Computed values

Within r²SCAN+U, CeF6La (#38) is found to have a Ce local moment of 0.95 Bohr magnetons.
Within r²SCAN+U, Bi3LaMn8O20 (#6) is found to have a C44 of 81.8 GPa, a C55 of 69.5 GPa, a C66 of 73.7 GPa, a C15 of -0.3 GPa, a C25 of 0.1 GPa and a C35 of 0.6 GPa.
Within r²SCAN, Cl12Mg7S (#148) is found to have a heat of formation of -2.08 eV/atom.
Hf2Al (I4/mcm) was studied in r²SCAN, where its ωp equals 3.54 eV, its rms electron group velocity at EF equals 3.32 ×10⁵ m/s, its ρ0 × λ equals 14.3 ×10⁻¹⁶ Ω m², its min. plasma freq. equals 2.87 eV, its ħω_p (max) equals 4.59 eV and its ρλ along the most favorable axis equals 9.32 ×10⁻¹⁶ Ω m².